Simulation summary

We ran Meep, on r2SCAN on SmPdSb2 (space group P4/nmm) and found that its wire-grid polarisation extinction ratio for 365 nm light is 25.2 dB and its WGP transmittance at 365 nm is 65 %.
When pyrochlore thallium iridate is calculated with Meep, on r2SCAN, the wire-grid polarisation extinction ratio for 365 nm light is 12.5 dB and the WGP transmittance at 365 nm is 68 %.
When Y<sub>2</sub>MgPd<sub>3</sub> (space group P-3m1, trigonal) is calculated with Meep, on r2SCAN, the wire-grid polarisation extinction ratio for 365 nm light is 15.9 dB and the WGP transmittance at 365 nm is 65 %.
When Cu2ZnSnTe2Se2 (space group C2) is calculated with Meep, on r2SCAN+rVV10 with the gap of HSE06, the wire-grid polarisation extinction ratio for 365 nm light is 14.9 dB and the WGP transmittance at 365 nm is 74 %.